Relaxed structures from a DFT study of an ordered monolayer of the phosphonic acid C6H6F9O3P (R-PO(OH)2 → RPO3H* + H*, R = 1H,1H,2H,2H-perfluorohexyl, H* on a surface anion) on bare monoclinic ZrO2(-111)

They can include metastable forms, forms that only their symmetry keeps from distorting, and reference structures, such as a clean host or a free molecule. Many lattices were held, and may come from another functional. Learned potentials proposed many of the starting structures, and made any amorphous part.

A slab (18 C, 27 F, 18 H, 57 O, 3 P and 24 Zr atoms), relaxed in rev-vdW-DF2 with the first 24 atoms held:
147
Lattice="-11.9703 0 0 -0.6695 -7.4099 0 0 0 36" pbc="T T F"
O -4.637 -4.178 1
O -10.288 -0.473 1
O -1.958 -6.968 1.446
O -7.608 -3.263 1.446
O -8.204 -6.878 1.537
O -1.884 -3.173 1.537
O -4.408 -6.751 1.926
Zr -3.112 -5.063 1.899
O -10.058 -3.046 1.926
Zr -8.762 -1.358 1.899
O -10.84 -5.383 2.142
O -4.52 -1.678 2.142
Zr -8.808 -4.81 2.155
Zr -2.488 -1.106 2.155
Zr -6.333 -7.282 2.431
Zr -12.051 -7.057 2.428
Zr -11.983 -3.577 2.431
Zr -5.731 -3.352 2.428
O -6.763 -5.267 2.948
O -0.444 -1.562 2.948
O -1.232 -5.153 3.149
O -6.882 -1.448 3.149
O -4.047 -4.312 3.498
O -9.697 -0.607 3.498
O -8.877 -4.457 4.148
O -2.553 -0.734 4.144
O -5.948 -7.205 4.531
O -11.588 -3.509 4.524
O -6.074 -3.389 4.747
O -12.389 -7.102 4.762
Zr -7.106 -5.335 5.077
Zr -0.781 -1.634 5.081
O -2.075 -3.236 5.22
O -8.387 -6.958 5.271
Zr -0.941 -5.1 5.307
Zr -6.587 -1.394 5.333
Zr -4.038 -3.833 5.494
Zr -9.681 -0.177 5.516
O -2.89 -5.674 5.597
O -8.545 -1.997 5.565
Zr -4.174 -7.258 5.781
Zr -9.822 -3.561 5.798
O -10.81 -5.555 6.092
O -4.531 -1.821 6.095
O -5.327 -5.416 6.302
O -11.006 -1.749 6.321
O -8.092 -4.469 6.67
O -1.792 -0.772 6.679
O -0.868 -4.608 7.348
O -6.603 -0.997 7.424
O -3.701 -3.758 7.684
O -9.346 -0.208 7.717
O -4.567 -7.357 7.908
O -10.109 -3.588 7.961
Zr -11.173 -5.683 8.172
Zr -4.833 -1.928 8.252
O -12.425 -7.252 8.476
Zr -4.925 -5.353 8.492
O -6.102 -3.527 8.537
Zr -10.673 -1.666 8.566
Zr -8.067 -4.148 8.736
Zr -1.822 -0.398 8.715
O -6.9 -5.929 8.761
O -0.63 -2.268 8.795
Zr -1.971 -3.815 8.939
O -2.875 -5.797 9.035
Zr -7.545 -0.043 9.015
O -9.403 -5.71 9.167
O -3.07 -1.948 9.351
O -8.579 -2.03 9.499
O -5.85 -1.081 9.938
O -12.178 -4.898 9.956
H -0.677 -5.643 10.4
H -8.628 -2.173 10.471
O -4.872 -5.027 10.597
O -10.848 -1.509 10.718
H -5.498 -0.682 10.754
O -8.062 -4.317 10.946
O -1.069 -0.202 10.989
H -10.81 -5 11.115
O -2.567 -3.961 11.082
O -8.339 -6.908 11.189
P -3.808 -4.691 11.644
P -8.682 -5.503 11.718
P -12.009 -1.143 11.663
H -1.441 -2.939 11.756
H -2.786 -6.625 11.883
O -10.256 -5.284 11.9
H -5.078 -2.853 12.135
O -0.749 -2.419 12.27
O -3.355 -5.983 12.422
H -10.955 -7.402 12.814
C -4.661 -3.627 12.805
C -11.239 -0.434 13.138
H -5.523 -4.191 13.19
H -0.802 -5.855 13.317
F -4.245 -0.733 13.314
C -8.159 -5.416 13.445
H -7.07 -5.582 13.471
H -8.095 -3.234 13.542
H -2.817 -2.792 13.688
H -11.014 -1.296 13.789
C -0.779 -6.802 13.88
H -1.817 -7.13 14.029
H -8.625 -6.261 13.977
H -9.654 -3.953 14.018
C -3.867 -2.996 13.953
C -8.561 -4.077 14.077
C -4.507 -1.667 14.309
F -5.878 -1.781 14.366
H -3.87 -3.65 14.837
F -10.816 -6.27 15.174
F -0.493 -4.175 15.224
C -12.172 -6.522 15.254
F -4.75 -6.148 15.254
C -8.159 -3.982 15.537
F -8.324 -1.605 15.456
F -2.642 -0.963 15.573
F -6.78 -4.002 15.666
C -4.01 -1.081 15.66
F -2.224 -5.417 15.836
F -6.623 -7.113 15.935
C -0.86 -5.287 15.944
C -5.268 -7.107 16.082
F -11.656 -0.214 16.069
F -10.072 -2.746 16.19
C -8.702 -2.683 16.218
F -8.631 -5.057 16.252
F -4.299 -1.986 16.646
F -0.79 -2.649 17.411
C -0.524 -5.051 17.451
C -4.968 -6.697 17.567
F -11.142 -4.966 17.598
F -5.195 -5.372 17.712
C -8.246 -2.425 17.688
F -6.9 -2.194 17.691
F -8.768 -0.075 17.673
F -3.681 -6.956 17.89
F -2.506 -3.848 18.079
C -1.155 -3.763 18.08
F -0.981 -6.109 18.182
F -5.774 -7.37 18.413
F -8.507 -3.529 18.446
C -8.926 -1.206 18.396
F -10.245 -1.429 18.584
F -0.729 -3.66 19.359
F -8.342 -1.032 19.604

A slab (18 C, 27 F, 18 H, 57 O, 3 P and 24 Zr atoms), relaxed in rev-vdW-DF2 with the first 24 atoms held:
147
Lattice="-11.9703 0 0 -0.6695 -7.4099 0 0 0 36" pbc="T T F"
O -4.637 -4.178 1
O -10.288 -0.473 1
O -1.958 -6.968 1.446
O -7.608 -3.263 1.446
O -8.204 -6.878 1.537
O -1.884 -3.173 1.537
O -4.408 -6.751 1.926
Zr -3.112 -5.063 1.899
O -10.058 -3.046 1.926
Zr -8.762 -1.358 1.899
O -10.84 -5.383 2.142
O -4.52 -1.678 2.142
Zr -8.808 -4.81 2.155
Zr -2.488 -1.106 2.155
Zr -6.333 -7.282 2.431
Zr -12.051 -7.057 2.428
Zr -11.983 -3.577 2.431
Zr -5.731 -3.352 2.428
O -6.763 -5.267 2.948
O -0.444 -1.562 2.948
O -1.232 -5.153 3.149
O -6.882 -1.448 3.149
O -4.047 -4.312 3.498
O -9.697 -0.607 3.498
O -2.571 -0.75 4.136
O -8.878 -4.494 4.153
O -5.955 -7.194 4.537
O -11.593 -3.521 4.521
O -6.07 -3.404 4.744
O -12.394 -7.104 4.762
Zr -7.099 -5.332 5.09
Zr -0.782 -1.64 5.062
O -2.07 -3.243 5.239
O -8.372 -6.961 5.339
Zr -0.947 -5.099 5.333
Zr -6.597 -1.41 5.314
Zr -4.025 -3.836 5.515
O -8.557 -2.007 5.5
Zr -9.684 -0.19 5.508
O -2.903 -5.674 5.585
Zr -4.188 -7.256 5.781
Zr -9.821 -3.569 5.786
O -10.807 -5.567 6.079
O -4.56 -1.824 6.095
O -10.997 -1.763 6.286
O -5.315 -5.402 6.358
O -1.798 -0.745 6.618
O -8.058 -4.406 6.672
O -0.891 -4.675 7.392
O -6.679 -1.183 7.433
O -3.678 -3.691 7.741
O -9.365 -0.251 7.71
O -10.134 -3.634 7.936
O -3.897 0.001 7.903
Zr -11.186 -5.72 8.143
Zr -4.928 -1.961 8.243
O -12.426 -7.303 8.446
Zr -10.715 -1.724 8.527
O -6.942 -5.988 8.63
Zr -4.902 -5.362 8.556
O -0.726 -2.302 8.568
Zr -1.802 -0.387 8.632
Zr -8.088 -4.202 8.747
O -6.079 -3.606 8.755
O -2.812 -5.842 8.956
Zr -7.581 -0.08 9.006
Zr -1.933 -3.866 9.13
O -9.423 -5.731 9.151
O -8.615 -2.08 9.504
O -3.142 -1.854 9.538
O -5.848 -1.045 9.921
O -12.215 -5.085 9.977
H -0.658 -5.898 10.352
O -3.731 -4.102 10.48
H -8.697 -2.188 10.477
H -3.217 -1.923 10.512
H -5.389 -0.393 10.501
O -11.013 -1.79 10.631
O -5.127 -6.129 10.651
O -1.156 -0.412 10.847
O -8.08 -4.455 10.982
O -8.484 -7.027 11.138
H -10.919 -5.092 11.113
O -1.309 -2.94 11.174
P -0.419 -1.707 11.364
P -4.213 -5.195 11.461
H -2.595 -6.727 11.633
P -8.78 -5.626 11.711
O -10.339 -5.341 11.894
O -3.043 -5.967 12.163
H -5.799 -3.693 12.245
C -5.039 -4.301 12.765
F -4.192 -1.141 12.929
H -11.939 -6.855 12.996
H -3.094 -3.282 13.007
C -11.998 -1.519 13.134
H -11.024 -2.017 13.28
C -8.295 -5.664 13.446
H -5.561 -4.992 13.435
H -1.66 -7.025 13.514
H -7.235 -5.948 13.488
H -8.111 -3.489 13.61
C -4.034 -3.447 13.561
C -11.96 -0.057 13.6
H -0.775 -2.089 13.705
H -8.862 -6.483 13.917
C -4.581 -2.066 13.9
F -5.955 -2.036 13.92
C -8.58 -4.331 14.145
H -9.666 -4.154 14.167
H -3.769 -3.972 14.49
F -4.554 -6.633 14.925
F -11.99 -4.967 14.884
C -12.208 -7.319 15.051
F -2.688 -1.596 15.217
F -10.163 -0.034 15.185
C -4.06 -1.566 15.278
F -2 -5.777 15.477
C -0.643 -5.931 15.641
C -8.067 -4.308 15.571
F -6.679 -4.325 15.584
F -5.844 -0.007 15.609
F -8.051 -1.944 15.69
C -4.494 -0.143 15.739
F -0.133 -0.885 15.836
F -4.469 -2.459 16.231
F -8.477 -5.423 16.264
F -9.915 -3.003 16.273
C -8.544 -3.042 16.348
F -0.751 -3.303 16.906
C -12.292 -5.664 17.146
C -4.801 -7.203 17.222
F -10.942 -5.567 17.29
F -4.987 -5.879 17.414
F -2.84 -0.095 17.484
C -0.966 -4.357 17.724
F -0.77 -6.697 17.915
F -2.3 -4.509 17.888
C -8.145 -2.932 17.852
F -6.786 -3.018 17.962
F -8.011 -0.528 17.987
F -4.924 -0.472 18.076
F -8.713 -3.964 18.542
F -9.93 -1.462 18.516
C -8.587 -1.607 18.559
F -0.411 -4.095 18.927
F -8.199 -1.666 19.854

A slab (6 C, 9 F, 6 H, 27 O, 1 P and 12 Zr atoms), relaxed in rev-vdW-DF2 with the first 12 atoms held:
61
Lattice="6.3199 3.705 0 -5.6504 3.705 0 0 0 36" pbc="T T F"
O -3.968 3.232 1
O 5.032 4.147 1.446
O -1.214 4.237 1.537
Zr -2.443 2.347 1.899
O 2.582 4.364 1.926
O 1.8 2.027 2.142
Zr 3.832 2.599 2.155
Zr 0.589 0.353 2.428
Zr 0.657 3.833 2.431
O 0.226 5.848 2.948
O -0.562 2.257 3.149
O -3.377 3.098 3.498
O 3.754 2.945 4.138
O 1.04 3.891 4.528
O 0.258 0.318 4.752
Zr -0.112 5.78 5.075
Zr -0.266 2.304 5.333
O -1.389 4.166 5.289
O -2.226 1.725 5.543
Zr -3.358 3.545 5.51
Zr 2.816 3.862 5.771
O 1.819 1.864 6.123
O 1.657 5.681 6.291
O 4.545 3 6.624
O -0.287 2.655 7.424
O -3.013 3.504 7.747
O 2.513 3.811 7.935
Zr 1.485 1.703 8.227
O 0.206 0.139 8.509
O -0.014 5.163 8.475
Zr 1.954 5.752 8.548
Zr 4.491 3.261 8.688
Zr -1.196 3.648 9.027
O -2.407 5.405 9.293
O -2.321 1.695 9.534
O 0.482 2.538 9.872
H 4.005 5.166 10.489
O 1.539 5.55 10.625
H 0.788 2.902 10.723
O 5.031 3.197 10.762
O -0.69 4.372 11.151
P 0.129 5.664 11.317
H 0.509 0.572 12.279
H -3.833 3.212 12.834
C 0.487 6.057 13.04
C -4.86 3.544 13.053
F 1.648 2.502 13.271
H -0.469 6.312 13.522
H 0.906 5.181 13.552
C 0.797 0.569 14.376
C 1.816 1.747 14.413
F -2.569 4.925 14.381
F -0.45 1.107 14.64
F 3.127 4.371 14.661
F -4.552 3.418 15.413
F 0.579 3.491 15.469
C 1.695 2.717 15.634
C 2.902 3.691 15.817
F 4.023 3.023 16.157
F 1.569 2 16.785
F 2.615 4.578 16.791

A slab (6 C, 9 F, 6 H, 27 O, 1 P and 12 Zr atoms), relaxed in rev-vdW-DF2 with the first 12 atoms held:
61
Lattice="6.3199 3.705 0 -5.6504 3.705 0 0 0 36" pbc="T T F"
O -3.968 3.232 1
O 5.032 4.147 1.446
O -1.214 4.237 1.537
Zr -2.443 2.347 1.899
O 2.582 4.364 1.926
O 1.8 2.027 2.142
Zr 3.832 2.599 2.155
Zr 0.589 0.353 2.428
Zr 0.657 3.833 2.431
O 0.226 5.848 2.948
O -0.562 2.257 3.149
O -3.377 3.098 3.498
O 3.761 2.949 4.151
O 1.047 3.916 4.527
O 0.239 0.289 4.757
Zr -0.117 5.772 5.08
Zr -0.274 2.301 5.303
O -1.401 4.16 5.251
Zr -3.359 3.552 5.509
O -2.231 1.717 5.563
Zr 2.824 3.825 5.809
O 1.785 1.864 6.05
O 1.661 5.662 6.335
O 4.534 2.933 6.682
O -0.224 2.712 7.373
O -3.069 3.743 7.723
O 2.405 3.624 7.97
Zr 1.422 1.745 8.21
Zr 1.961 5.702 8.493
O 0.199 0.117 8.688
O -2.239 1.618 8.654
Zr 4.518 3.299 8.757
O -0.047 5.121 8.77
Zr -1.294 3.455 9.028
O -2.487 5.316 9.638
O 0.484 2.594 9.941
H 3.049 1.875 10.574
O 2.162 5.447 10.565
H 0.211 2.05 10.705
O 4.214 3.909 10.845
O -1.906 2.805 11.047
P 3.538 5.249 11.27
H 1.598 3.621 12.366
H 3.115 2.866 12.931
C 3.121 5.032 13.017
C 2.398 3.681 13.123
H 2.468 5.867 13.316
F 0.368 1.794 13.429
H 4.029 5.057 13.634
C 1.159 1.981 14.545
C 1.764 3.418 14.469
F -3.457 4.786 14.474
F 0.743 4.315 14.725
F 5.706 3.356 14.829
F 2.683 3.548 15.488
F -0.9 2.324 15.692
C 0.286 1.651 15.797
C -0.058 0.135 15.97
F -4.606 3.119 16.26
F 0.928 2.059 16.927
F 5.376 3.701 16.977

A slab (6 C, 9 F, 6 H, 27 O, 1 P and 12 Zr atoms), relaxed in rev-vdW-DF2 with the first 12 atoms held:
61
Lattice="6.3199 3.705 0 -5.6504 3.705 0 0 0 36" pbc="T T F"
O -3.968 3.232 1
O 5.032 4.147 1.446
O -1.214 4.237 1.537
Zr -2.443 2.347 1.899
O 2.582 4.364 1.926
O 1.8 2.027 2.142
Zr 3.832 2.599 2.155
Zr 0.589 0.353 2.428
Zr 0.657 3.833 2.431
O 0.226 5.848 2.948
O -0.562 2.257 3.149
O -3.377 3.098 3.498
O 3.753 2.944 4.139
O 1.039 3.891 4.527
O 0.258 0.316 4.751
Zr -0.115 5.779 5.078
Zr -0.265 2.301 5.327
O -1.39 4.164 5.296
O -2.227 1.723 5.536
Zr -3.359 3.539 5.51
Zr 2.815 3.863 5.776
O 1.823 1.86 6.119
O 1.653 5.678 6.294
O 4.545 3.004 6.63
O -0.288 2.641 7.414
O -3.023 3.49 7.748
O 2.512 3.814 7.938
Zr 1.484 1.692 8.219
O 0.203 0.132 8.527
O -0.014 5.159 8.474
Zr 1.944 5.745 8.57
Zr 4.488 3.259 8.694
Zr -1.202 3.637 9.009
O -2.408 5.402 9.272
O -2.327 1.689 9.548
O 0.489 2.537 9.849
H 4.014 5.167 10.504
H 0.79 2.853 10.718
O 1.513 5.556 10.666
O 5.004 3.18 10.799
O -0.727 4.34 11.082
P 0.089 5.632 11.322
C 0.35 5.75 13.115
H 1.314 5.254 13.309
F 3.294 3.054 13.447
H -1.217 4.252 13.359
H 0.477 6.809 13.388
C -0.742 5.055 13.946
F -3.777 4.675 14.12
C 3.831 2.273 14.453
H -0.3 4.593 14.836
C -2.997 5.203 15.122
F -0.42 1.88 15.194
F 4.345 3.145 15.4
F 1.606 3.609 15.579
F -2.493 4.157 15.849
C 1.759 2.344 16.085
C 0.329 1.762 16.315
F 0.404 0.46 16.667
F -0.28 2.45 17.306
F 2.372 2.435 17.295
